Calculated properties

formula	symmetry	system	method	remark	result
Ir₂PdCu₃Fe₆	P4/mmm	-	HSE06	-	computed electronic band gap 0.0 eV
AgRbC₂	P4₂/mmc	-	HSE06	-	computed minimum direct energy gap 3.801 eV; optical transition energy (median) 7.949 eV
Kr	Fm-3m	external pressure of 3 GPa	HSE06+D3	-	atomic volume 35 Å^3/atom
Fe7Ni2	P-3m1	+1.2% biaxial strain in the (0001) plane	PET-OMat-S (machine-learned potential)	-	atomic volume 12 Å^3/atom
Al₂Co₃Fe	P4/mmm	ε = +1% along [001], all other strain components zero	MACE-MPA-0 (machine-learned potential)	-	strain energy per atom 0.956 meV/atom; uniaxial tensile stress (negative in compression) 2.608 GPa
Na2H4InO4I	P4/nmm	-	SCAN	-	average electron effective mass 0.39 m₀
GaAg₂Ba	R-3m	-	vdW-DF-C09	-	electronic DOS in a window of about ±0.2 eV centered on the Fermi energy 0.582 states/eV per atom; mean Fermi velocity ⟨v_F⟩ 5.412 10⁵ m/s; Hill-averaged shear modulus G_H 21.22 GPa; modulus of elasticity (Hill average) 55.87 GPa; C11 96.54 GPa; C12 41.83 GPa
Cu₃Na₃As₂Se₂S₆	P1	using the Na₃Cu₃P₂Se₂S₆ cell parameters	PBEsol	-	average electron effective mass 0.26 m₀
In₃AsS₃	Cm	-	r2SCAN	doubtful	harmonic mean of the directional hole effective masses 0.698 m₀
TaIrNi2	P4/mmm	-	AM05	-	formation energy per atom -0.5 eV/atom
Ga₂Se₃S₂	Cm	-	HSE06	-	lattice parameter along the a axis 10.42 Å; lattice constant b 6.307 Å; cell length c 7.319 Å; mass density 4.283 g/cm³; ⟨d_NN⟩ 2.353 Å; β angle of the conventional unit cell 134.8 °
BaLaFe2O5	P4/mmm	no spin	r2SCAN	doubtful: it includes the strain energy of another functional's geometry	ΔE relative to the FM-initialized calculation 1610 meV per Fe atom